{"formula": "amorphous InGaZnO4", "case": "O atom (bonded to 1 In, 1 Ga and 2 Zn; 3.19 Å from the defect) at interstitial H (charge -1; as a hydroxyl; nearest metals Ga at 2.4 Å, Ga at 2.5 Å, Zn at 2.8 Å, Ga at 2.9 Å and Ga at 3.1 Å)", "xc": "r²SCAN", "remark": "such values missed their lab check; a learned potential made the glass; metals trap two of the electrons, and in HSE06 such forms are almost never as stable as charge +1", "C_Q (e²qQ/h) of ¹⁷O [MHz]": 2.79, "quadrupolar asymmetry parameter ηQ": 0.28}